chromium niobate (Pbcn) by r2SCAN+U → hole effective mass along the a axis 2.1 m0, mh* along c 2.5 m0, b-axis hole mass mh,b 3.9 m0
VHfO4 (I4_1md) by r2SCAN+U → hole effective mass in the ab plane 2.7 m0, mh* along c 1.3 m0
PbLi2GeSe2S2 (C2) by DFT (r2SCAN) → hole effective mass at 13° from the a axis 0.47 m0, b-axis hole mass mh,b 0.62 m0, hole mass 13° off the ab-plane normal 1.5 m0
MoHoO4F (P2_1/c) by DFT (r2SCAN) → mh* at 20° from [101] 2.1 m0, b-axis hole mass mh,b 2.7 m0, mh* at 5° from [10−1] 23 m0
VRb3Te2Se2 (Fmm2) by r2SCAN+rVV10 → b-axis hole mass mh,b 0.61 m0, mh* along c 1.1 m0, hole effective mass along the a axis 2.9 m0
SrSnOSe (Pnma) by r2SCAN+rVV10 → mh* along c 0.45 m0, hole effective mass along the a axis 1.3 m0, b-axis hole mass mh,b 1.9 m0
BaGe2F6 (C2/c) by DFT (r2SCAN) → hole eff. mass (9° from bc-plane normal) 2.0 m0, b-axis hole mass mh,b 4.0 m0, hole effective mass at 9° from the c axis 9.5 m0
CsAuSe2O8 (C2/m) by DFT (r2SCAN) → b-axis hole mass mh,b 1.8 m0
ZnSr2O3 (C2/c) by DFT (r2SCAN) → hole effective mass along a* 1.3 m0, mh* along c 6.9 m0, b-axis hole mass mh,b 14 m0
RhCa2SrO6 (P2_1/c) by DFT (r2SCAN) → hole effective mass at 13° from the c axis 9.4 m0, b-axis hole mass mh,b 20 m0, hole eff. mass (13° from bc-plane normal) 50 m0
IrCrGaO6 (P4_2nm) by r2SCAN+U → hole effective mass in the ab plane 2.3 m0, mh* along c 2.9 m0
PdNd4O7 (P-1) by DFT (r2SCAN) → mh* at 5° from [011] 8.4 m0, hole eff. mass (17° from bc-plane normal) 13 m0, mh* at 17° from [01−1] 18 m0
BaBi2Ga2O7 (C2) by DFT (r2SCAN) → hole eff. mass (3° from bc-plane normal) 3.0 m0, hole effective mass at 3° from the c axis 5.7 m0, b-axis hole mass mh,b 8.6 m0
Mg3H5F (P2/m) by DFT (r2SCAN) → mh* at 5° from [10−1] 1.3 m0, hole eff. mass (23° from bc-plane normal) 2.3 m0, b-axis hole mass mh,b 5.9 m0
TiCs2SeS2 (Cmcm) by r2SCAN+rVV10 → mh* along c 0.33 m0, b-axis hole mass mh,b 2.5 m0, hole effective mass along the a axis 26 m0
Zr2Se3S (Pmn21) by r2SCAN+rVV10 → hole effective mass along the a axis 0.35 m0, b-axis hole mass mh,b 0.59 m0, mh* along c 0.64 m0
AgHfF5 (Immm) by DFT (r2SCAN) → mh* along c 1.2 m0, hole effective mass along the a axis 9.5 m0, b-axis hole mass mh,b 44 m0
AlBa2NaP3 (C2/m) by r2SCAN+rVV10 → b-axis hole mass mh,b 0.33 m0, hole effective mass along the a axis 0.39 m0
W2BiErO9 (Pnma) by DFT (r2SCAN) → mh* along c 2.4 m0, b-axis hole mass mh,b 3.4 m0
BiF3 (P-3c1) by DFT (r2SCAN) → hole effective mass in the ab plane 6.8 m0, mh* along c 3.1 m0
CoSn2F11 (Ibam) by r2SCAN+U → mh* along c 8.9 m0, hole effective mass along the a axis 11 m0, b-axis hole mass mh,b 15 m0
AuS2Br (C222_1) by r2SCAN+rVV10 → mh* along c 0.59 m0, hole effective mass along the a axis 11 m0, b-axis hole mass mh,b 12 m0
lead orthosilicate (P-1) by DFT (r2SCAN) → mh* at 15° from [111] 0.97 m0, mh* at 12° from [01−1] 3.0 m0, mh* at 16° from [1−10] 3.1 m0
WP4O13 (P-1) by r2SCAN+rVV10 → mh* at 15° from [10−1] 7.7 m0, hole effective mass at 31° from the a axis 10 m0, effective hole mass along a direction 18 degrees from the crystallographic b axis 28 m0